At the PBE0-D3(BJ) on r2SCAN+rVV10 geometries level, one Kr atom in Zr₂Al₂O₇ in non-crystalline form (closest guest–host pair Kr···O at 2.59 Å, in one cell's bottleneck centred 0.89 Å from the nearest atom of the glass without the guest) (remark: not checked against measurements; a learned potential made the glass; bonds of the glass change; the gas only turns or shifts at the saddle; a lower path may be missing) shows an overall permeation barrier along the optimal minimum-energy path (MEP) through the glass, referenced to the isolated gas species of 6.02 eV and a migration barrier from the lowest-energy site to the highest saddle point on the most favorable path through the glass of 2.29 eV.
At the PBE0-D3(BJ) on r2SCAN+rVV10 geometries level, one He atom in MgSiO₃ in non-crystalline form (remark: not checked against measurements; a learned potential made the glass) shows a median activation energy of permeability for 5 model cells (peak of the lowest-barrier path across the glass, gas-phase reference) of 1.00 eV and a median migration energy E_m of 5 model cells (deepest site to the peak of the lowest-barrier path across the glass) of 0.96 eV.
According to PBE0-D3(BJ) on r2SCAN+rVV10 geometries, one NO molecule in amorphous TiSi2O6 (at one cell's bottleneck, in a ring of 7 Si and 7 O atoms, centred 1.76 Å from the nearest atom of the undisturbed glass, closest contact N to O 2.48 Å) (remark: not checked against measurements; a learned potential made the glass; the search can miss sites where the gas takes an electron or reacts) has an overall permeation barrier along the optimal minimum-energy path (MEP) through the glass, referenced to the isolated gas species of 0.82 eV and a migration barrier from the lowest-energy site to the highest saddle point on the most favorable path through the glass of 1.25 eV.
According to r2SCAN on r2SCAN+rVV10 geometries, one NH3 molecule in amorphous SiO2 (at one cell's bottleneck, in a ring of 11 Si and 11 O atoms, centred 2.2 Å from the nearest atom of the undisturbed glass, closest contact H to O 2.10 Å) (remark: not checked against measurements; a learned potential made the glass; a lower path may be missing) has an overall permeation barrier along the optimal minimum-energy path (MEP) through the glass, referenced to the isolated gas species of 0.69 eV and a migration barrier from the lowest-energy site to the highest saddle point on the most favorable path through the glass of 1.21 eV.
According to PBE0-D3(BJ) on r2SCAN+rVV10 geometries, one Ne atom in amorphous GeS2 (at one cell's bottleneck, centred 2.39 Å from the nearest atom of the undisturbed glass, closest contact Ne to S 2.75 Å) (remark: not checked against measurements; a learned potential made the glass; the barrier is only a lower bound for its path; the top is approximate, as no saddle converged) has an overall permeation barrier along the optimal minimum-energy path (MEP) through the glass, referenced to the isolated gas species of 0.30 eV and a migration barrier from the lowest-energy site to the highest saddle point on the most favorable path through the glass of 0.34 eV.
According to PBE0-D3(BJ) on r2SCAN+rVV10 geometries, one N2 molecule in ZrSiO₄ in non-crystalline form (closest guest–host pair N···O at 2.21 Å, in one cell's bottleneck centred 1.91 Å from the nearest atom of the glass without the guest) (remark: not checked against measurements; a learned potential made the glass; bonds of the glass change; what the saddle joins is unconfirmed; the barrier is only a lower bound for its path) has an overall permeation barrier along the optimal minimum-energy path (MEP) through the glass, referenced to the isolated gas species of 2.36 eV and a migration barrier from the lowest-energy site to the highest saddle point on the most favorable path through the glass of 2.16 eV.
At the r2SCAN on r2SCAN+rVV10 geometries level, one N2 molecule in SnO₂ in non-crystalline form (at one cell's bottleneck, in a ring of 5 Sn and 5 O atoms, centred 1.64 Å from the nearest atom of the undisturbed glass, closest contact N to O 2.26 Å) (remark: not checked against measurements; a learned potential made the glass; bonds of the glass change; for the intact gas, which may also react with the glass) shows an overall permeation barrier along the optimal minimum-energy path (MEP) through the glass, referenced to the isolated gas species of 4.37 eV and a migration barrier from the lowest-energy site to the highest saddle point on the most favorable path through the glass of 4.07 eV.
According to rev-vdW-DF2 on r2SCAN+rVV10 geometries, one Kr atom in Al₂SiO₅ in non-crystalline form (at one cell's bottleneck, in a ring of 3 Al, 3 Si and 6 O atoms, centred 2.19 Å from the nearest atom of the undisturbed glass, closest contact Kr to O 2.56 Å) (remark: not checked against measurements; a learned potential made the glass; bonds of the glass change) has an overall permeation barrier along the optimal minimum-energy path (MEP) through the glass, referenced to the isolated gas species of 3.74 eV.
At the r2SCAN on r2SCAN+rVV10 geometries level, one Ar atom in Hf₂Si₂O₅N₂ in non-crystalline form (at one cell's bottleneck, in a ring of 2 Hf, 4 Si, 2 N and 4 O atoms, centred 1.83 Å from the nearest atom of the undisturbed glass, closest contact Ar to O 2.43 Å) (remark: not checked against measurements; a learned potential made the glass) shows an overall permeation barrier along the optimal minimum-energy path (MEP) through the glass, referenced to the isolated gas species of 3.25 eV and a migration barrier from the lowest-energy site to the highest saddle point on the most favorable path through the glass of 2.90 eV.
According to PBE0-D3(BJ) on r2SCAN+rVV10 geometries, one He atom in amorphous hydrogenated silicon-rich nitride (SiN:H) with 13 atomic percent hydrogen (simulation cell Si₅₂N₅₆H₁₆) (at one cell's bottleneck, in a ring of 4 Si and 4 N atoms, centred 1.87 Å from the nearest atom of the undisturbed glass, closest contact He to N 2.01 Å) (remark: not checked against measurements; the glass is a bond-switching model) has an overall permeation barrier along the optimal minimum-energy path (MEP) through the glass, referenced to the isolated gas species of 1.95 eV and a migration barrier from the lowest-energy site to the highest saddle point on the most favorable path through the glass of 2.00 eV.
According to r2SCAN+rVV10, one triplet O2 molecule in Ta₂O₅ in non-crystalline form (at the limiting aperture of a single model cell, centered 2.19 Å from the closest atom of the undeformed glass, with a nearest contact of 2.29 Å from diffusant O to network O) (remark: not checked against measurements; a learned potential made the glass; bonds of the glass change; the search can miss sites where the gas takes an electron or reacts; the gas only turns or shifts at the saddle; the top is approximate, as no saddle converged) has an overall permeation barrier along the optimal minimum-energy path (MEP) through the glass, referenced to the isolated gas species of 2.02 eV, a migration barrier from the lowest-energy site to the highest saddle point on the most favorable path through the glass of 2.02 eV and a ΔE_ZPE for the barrier to permeation of 0.05 eV.
According to rev-vdW-DF2 on r2SCAN+rVV10 geometries, one N2 molecule in Na₂Si₂O₅ in non-crystalline form (at one cell's bottleneck, in a ring of 3 Na, 3 Si and 6 O atoms, centred 1.04 Å from the nearest atom of the undisturbed glass, closest contact N to Na 2.43 Å) (remark: not checked against measurements; a learned potential made the glass; bonds of the glass change; a lower path may be missing) has an overall permeation barrier along the optimal minimum-energy path (MEP) through the glass, referenced to the isolated gas species of 1.61 eV and a migration barrier from the lowest-energy site to the highest saddle point on the most favorable path through the glass of 1.65 eV.
According to rev-vdW-DF2 on r2SCAN+rVV10 geometries, one He atom in amorphous GeSe (at one cell's bottleneck, in a ring of 11 Ge and 5 Se atoms, centred 2.15 Å from the nearest atom of the undisturbed glass, closest contact He to Se 2.54 Å) (remark: not checked against measurements; a learned potential made the glass) has an overall permeation barrier along the optimal minimum-energy path (MEP) through the glass, referenced to the isolated gas species of 0.69 eV and a migration barrier from the lowest-energy site to the highest saddle point on the most favorable path through the glass of 0.62 eV.
At the r2SCAN+rVV10 level, one Xe atom in GeSe₂ in non-crystalline form (at one cell's bottleneck, in a ring of 10 Ge and 10 Se atoms, centred 2.48 Å from the nearest atom of the undisturbed glass, closest contact Xe to Se 3.20 Å) (remark: not checked against measurements; a learned potential made the glass; the top is approximate, as no saddle converged) shows an overall permeation barrier along the optimal minimum-energy path (MEP) through the glass, referenced to the isolated gas species of 0.89 eV, a migration barrier from the lowest-energy site to the highest saddle point on the most favorable path through the glass of 1.06 eV and a ΔE_ZPE for the barrier to permeation of 0.01 eV.
At the rev-vdW-DF2 on r2SCAN+rVV10 geometries level, one Ar atom in HfAl₂O₅ in non-crystalline form (at one cell's bottleneck, in a ring of 4 Al, 1 Hf and 5 O atoms, centred 0.97 Å from the nearest atom of the undisturbed glass, closest contact Ar to Al 2.41 Å) (remark: not checked against measurements; a learned potential made the glass; bonds of the glass change; a lower path may be missing) shows an overall permeation barrier along the optimal minimum-energy path (MEP) through the glass, referenced to the isolated gas species of 5.33 eV and a migration barrier from the lowest-energy site to the highest saddle point on the most favorable path through the glass of 3.95 eV.
According to rev-vdW-DF2 on r2SCAN+rVV10 geometries, one Ar atom in amorphous SiO_x network with stoichiometry x = 1.5 (represented by Si₄₄O₆₆) (at one cell's bottleneck, in a ring of 10 Si and 9 O atoms, centred 2.53 Å from the nearest atom of the undisturbed glass, closest contact Ar to O 2.73 Å) (remark: not checked against measurements; the glass is a bond-switching model) has an overall permeation barrier along the optimal minimum-energy path (MEP) through the glass, referenced to the isolated gas species of 0.38 eV and a migration barrier from the lowest-energy site to the highest saddle point on the most favorable path through the glass of 0.58 eV.
At the PBE0-D3(BJ) on r2SCAN+rVV10 geometries level, one Cl2 molecule in organosilicate glass (SiCOH) with CH3/Si = 1 (Si₂₂C₂₂O₃₃H₆₆ model) (closest guest–host pair Cl···H at 2.53 Å, in one cell's bottleneck centred 1.33 Å from the nearest atom of the glass without the guest) (remark: not checked against measurements; the glass is a bond-switching model; for the intact gas, which may also react with the glass; a lower path may be missing) shows an overall permeation barrier along the optimal minimum-energy path (MEP) through the glass, referenced to the isolated gas species of 0.56 eV and a migration barrier from the lowest-energy site to the highest saddle point on the most favorable path through the glass of 0.89 eV.
At the PBE0-D3(BJ) on r2SCAN+rVV10 geometries level, one triplet O2 molecule in amorphous Nb2O5 (at one cell's bottleneck, in a ring of 7 Nb and 7 O atoms, centred 2.05 Å from the nearest atom of the undisturbed glass, closest contact O to O 2.31 Å) (remark: not checked against measurements; a learned potential made the glass; bonds of the glass change; the search can miss sites where the gas takes an electron or reacts) shows an overall permeation barrier along the optimal minimum-energy path (MEP) through the glass, referenced to the isolated gas species of 1.66 eV and a migration barrier from the lowest-energy site to the highest saddle point on the most favorable path through the glass of 1.82 eV.
At the PBE0-D3(BJ) on r2SCAN+rVV10 geometries level, one H2 molecule in Y₂Si₂O₇ in non-crystalline form (at one cell's bottleneck, in a ring of 3 Y, 3 Si and 6 O atoms, centred 1.97 Å from the nearest atom of the undisturbed glass, closest contact H to O 1.90 Å) (remark: not checked against measurements; a learned potential made the glass) shows an overall permeation barrier along the optimal minimum-energy path (MEP) through the glass, referenced to the isolated gas species of 0.76 eV and a migration barrier from the lowest-energy site to the highest saddle point on the most favorable path through the glass of 0.90 eV.
At the PBE0-D3(BJ) on r2SCAN+rVV10 geometries level, one Ar atom in Ta₃N₅ in non-crystalline form (at one cell's bottleneck, in a ring of 5 Ta and 5 N atoms, centred 0.77 Å from the nearest atom of the undisturbed glass, closest contact Ar to N 2.65 Å) (remark: not checked against measurements; a learned potential made the glass; bonds of the glass change; a lower path may be missing) shows an overall permeation barrier along the optimal minimum-energy path (MEP) through the glass, referenced to the isolated gas species of 6.68 eV and a migration barrier from the lowest-energy site to the highest saddle point on the most favorable path through the glass of 5.39 eV.
At the r2SCAN on r2SCAN+rVV10 geometries level, one N2 molecule in amorphous Ga2O3 (at one cell's bottleneck, in a ring of 6 Ga and 6 O atoms, centred 1.16 Å from the nearest atom of the undisturbed glass, closest contact N to O 2.31 Å) (remark: not checked against measurements; a learned potential made the glass; bonds of the glass change; for the intact gas, which may also react with the glass; a lower path may be missing) shows an overall permeation barrier along the optimal minimum-energy path (MEP) through the glass, referenced to the isolated gas species of 5.21 eV and a migration barrier from the lowest-energy site to the highest saddle point on the most favorable path through the glass of 3.88 eV.
At the PBE0-D3(BJ) on r2SCAN+rVV10 geometries level, one Xe atom in amorphous SiBCN with 8% H (modelled as Si28B24N54C8H10) (at one cell's bottleneck, in a ring of 8 Si, 3 B and 11 N atoms, centred 1.71 Å from the nearest atom of the undisturbed glass, closest contact Xe to H 2.51 Å) (remark: not checked against measurements; the glass is a bond-switching model) shows an overall permeation barrier along the optimal minimum-energy path (MEP) through the glass, referenced to the isolated gas species of 3.01 eV.